PBEsol gives a Hg substitutional on Al (HgAl) in Al₂CoFe (P4/mmm) (doped with 5% mercury and biaxially strained by +2.25% in the (001) plane) an a of 2.894 Å, a c of 5.625 Å, a mean dopant-site bond length (CN = 14) of 2.699 Å and a relative change in volume per atom of 0.881 %.